- hafnium zirconium carbide HfZr2C3 (P-3m1): LDA electronic density of states near the Fermi level (within about 0.2 eV) 0.151 states/eV per atom
- nickel aluminum phosphide NiAlP (F-43m), (110) surface, 3.8 Å thick film: r2SCAN electronic density of states near the Fermi level (within about 0.2 eV) 0.284 states/eV per atom
- thorium nitride ThN, film, in (001) orientation,, approximately 13 Å thick: PBEsol+SOC electronic density of states near the Fermi level (within about 0.2 eV) 0.412 states/eV per atom
- C40 TiSi2, (0001) surface, 10.9 Å thick film: WC electronic density of states near the Fermi level (within about 0.2 eV) 0.486 states/eV per atom
- intermetallic Y3Pd2 (P4/mbm), (100) surface, 7.7 Å thick film: HSE06 electronic density of states near the Fermi level (within about 0.2 eV) 0.889 states/eV per atom
- intermetallic MgPtIn4 (I4/mcm), (100) surface, 10.3 Å thick film: HSE06 (remark: doubtful) electronic density of states near the Fermi level (within about 0.2 eV) 0.484 states/eV per atom
- vanadium selenide V2Se3 (C2/m), 2D slab, 1-layer slab: rev-vdW-DF2 (remark: doubtful: the average over energy may be far from the value at the Fermi level itself, and can even change the other way) electronic density of states near the Fermi level (within about 0.2 eV) 0.455 states/eV per atom
- In3Se2S2 (C2/m), (110) surface, 3.7 Å film: LDA electronic density of states near the Fermi level (within about 0.2 eV) 0.704 states/eV per atom
- NbIr (P4/mmm), (101) surface, 4.6 Å film: rVV10 (remark: doubtful: the cells may differ in a second way, such as a distortion that only some of them made, so their differences needn't come from the stated change) electronic density of states near the Fermi level (within about 0.2 eV) 0.879 states/eV per atom
- intermetallic Zr4TiZn (P4/mmm), (110) surface, 4.4 Å thick film: PBEsol electronic density of states near the Fermi level (within about 0.2 eV) 1.290 states/eV per atom
- strontium nickel silicide SrNiSi2 (R3m), (11-20) surface, 5.8 Å thick film: r2SCAN+rVV10 electronic density of states near the Fermi level (within about 0.2 eV) 0.464 states/eV per atom
- intermetallic PdIn2 (Fddd), (100) surface, 8.2 Å thick film: HSE06 electronic density of states near the Fermi level (within about 0.2 eV) 0.319 states/eV per atom
- intermetallic Ru2AuAl3, film, in (110) orientation,, ~11 Å thick, indexed on the ordered crystal's axes, outermost Al replaced by Mg: r2SCAN electronic density of states near the Fermi level (within about 0.2 eV) 0.692 states/eV per atom
- copper gold telluride CuAu2Te4 (C2/m): AM05 electronic density of states near the Fermi level (within about 0.2 eV) 0.474 states/eV per atom
- intermetallic BaSr8Ca4, film, in (100) orientation,, ~7 Å thick, indexed on the ordered crystal's axes, outermost Ca replaced by Eu: HISS electronic density of states near the Fermi level (within about 0.2 eV) 0.811 states/eV per atom, spin polarization around the Fermi energy 6.52 %, maximum local spin moment 7.197 Bohr magnetons
- intermetallic Pt7Sn3 (C2/m), (100) surface, 15.2 Å thick film: N12 electronic density of states near the Fermi level (within about 0.2 eV) 0.344 states/eV per atom
- intermetallic YScAgZn (F-43m), (110) surface, 7.3 Å thick film: AM05 electronic density of states near the Fermi level (within about 0.2 eV) 1.181 states/eV per atom
- iridium germanide IrGe2 (Fm-3m), (110) surface, 16.7 Å thick film: r2SCAN+SOC electronic density of states near the Fermi level (within about 0.2 eV) 0.403 states/eV per atom
- SrMgGa4, (10-10) film, about 12 Å thick (on the ordered crystal's own axes): r2SCAN (remark: doubtful) electronic density of states near the Fermi level (within about 0.2 eV) 0.366 states/eV per atom
- intermetallic Ag4CuIn (P4/mmm), (110) surface, 4.2 Å thick film: r2SCAN+D3(BJ) (remark: doubtful) electronic density of states near the Fermi level (within about 0.2 eV) 0.398 states/eV per atom
- intermetallic Ir2CoPt (P4mm): PBEsol electronic density of states near the Fermi level (within about 0.2 eV) 1.122 states/eV per atom, ⟨vF⟩ 3.809 10⁵ m/s, spin polarization around the Fermi energy -16.61 %, Voigt–Reuss–Hill shear modulus 173.6 GPa, VRH Young's modulus 438.4 GPa, stiffness matrix element C11 595.1 GPa
- intermetallic Mg6Pd2Zn (P-3m1): r2SCAN+SOC electronic density of states near the Fermi level (within about 0.2 eV) 0.258 states/eV per atom
- intermetallic La4YSn3 (I4/mcm), (101) surface, 13.9 Å thick film: r2SCAN+SOC electronic density of states near the Fermi level (within about 0.2 eV) 1.061 states/eV per atom
- calcium gold germanide Ca4Au2Ge (R-3m): PBEsol electronic density of states near the Fermi level (within about 0.2 eV) 0.329 states/eV per atom, Voigt–Reuss–Hill shear modulus 23.60 GPa, VRH Young's modulus 59.86 GPa, stiffness matrix element C11 74.53 GPa, stiffness matrix element C12 31.55 GPa, stiffness matrix element C13 26.52 GPa